Computed values

Q: What does r²SCAN-D4//ωB97X-D3(BJ) give for Al(CH3)3 + SiH4 → Al(SiH3)(CH3)2 + CH4 (silylation, gas phase) (remark: not checked against measurements)?
A: The Δ_rH(298 K) is -6.5 kJ mol⁻¹.

Task: estimate the rev-vdW-DF2//r²SCAN+rVV10 result for the reaction O-H* + Hf(NMe2)4 → O-Hf(NMe2)3* + HNMe2 (first ligand exchange) on hydroxylated MgO(111), with 13.1 bridging OH per nm² (0.91 nm² cell) (remark: r2SCAN+rVV10 missed its lab check on barriers; crowded by its periodic images).
Answer: activation barrier from the adsorbed state 0.28 eV, apparent barrier referenced to separated reactants -0.55 eV and ΔE‡_rev (adsorbed products) 1.11 eV

Q: What does B3LYP-D4/C-PCM give for W–O bond cleavage in WO2(OH)-OWO2OH (a cluster model of WO3) by OH⁻ in aqueous solution (hydrolytic pathway, 1 M etchant, 4 added explicit waters) (remark: this method missed its lab check; the metal has fewer neighbors than in many solids, so may react far more easily than its film; the metal may hold too few waters; ωB97M-V's barriers on metals are below measured ones; forms with a further bridge, which can be much lower, were left out)?
A: The Gibbs energy change at 25 °C on going from the structure at the foot of the ωB97M-V barrier to the one at its top is 37.2 kJ mol⁻¹.

Q: What does LDA give for La-substituted wurtzite AlN (4.17% cation-site substitution) (zero pressure, one Al46La2N48 SQS) (remark: the same calculation in HSE06 missed its lab check)?
A: The calculated electronic band gap (counting any defect levels) is 3.5 eV.